{"formula": "gaseous InMe3(PMe3)", "case": "name: trimethyl(trimethylphosphine)indium", "xc": "binary-encounter-Bethe (BEB) theory on G0W0 levels//ωB97X-D3(BJ)", "remark": "this method missed its lab check", "peak total electron-impact ionization cross section [Å²]": 28.8}
{"formula": "gaseous Zn(OH)2", "case": "name: dihydroxozinc", "xc": "binary-encounter-Bethe (BEB) theory on Hartree-Fock orbitals with an ωB97M-V threshold", "remark": "this method missed its lab check", "peak total electron-impact ionization cross section [Å²]": 6.49}
{"formula": "gaseous BeI2", "case": "name: beryllium diiodide", "xc": "binary-encounter-Bethe (BEB) theory on Hartree-Fock orbitals with an ωB97M-V threshold", "remark": "this method missed its lab check", "peak total electron-impact ionization cross section [Å²]": 12.3}
{"formula": "gaseous La(NMe2)3", "case": "name: tris(dimethylamido)lanthanum", "xc": "binary-encounter-Bethe (BEB) theory on G0W0 levels//ωB97X-D3(BJ)", "remark": "not checked against measurements", "peak total electron-impact ionization cross section [Å²]": 33.8, "electron energy at the peak of the ionization cross section [eV]": 70}
{"formula": "gaseous Si(NMe2)2(OiPr)", "case": "name: bis(dimethylamido)(isopropoxo)silicon", "xc": "binary-encounter-Bethe (BEB) theory on Hartree-Fock orbitals with an ωB97M-V threshold", "remark": "this method missed its lab check", "peak total electron-impact ionization cross section [Å²]": 27.5}
{"formula": "gaseous BH3(NCMe)", "case": "name: (acetonitrile)trihydridoboron", "xc": "binary-encounter-Bethe (BEB) theory on G0W0 levels//ωB97X-D3(BJ)", "remark": "this method missed its lab check", "peak total electron-impact ionization cross section [Å²]": 9.78}
{"formula": "gaseous Si(NMe2)3(OEt)", "case": "name: tris(dimethylamino)(ethoxy)silane", "xc": "binary-encounter-Bethe (BEB) theory on G0W0 levels//ωB97X-D3(BJ)", "remark": "this method missed its lab check", "peak total electron-impact ionization cross section [Å²]": 36.9}
{"formula": "gaseous Zn(Me-amd)", "case": "name: (N,N'-dimethylacetamidinato)zinc", "xc": "binary-encounter-Bethe (BEB) theory on Hartree-Fock orbitals with an ωB97M-V threshold", "remark": "this method missed its lab check", "peak total electron-impact ionization cross section [Å²]": 17.0}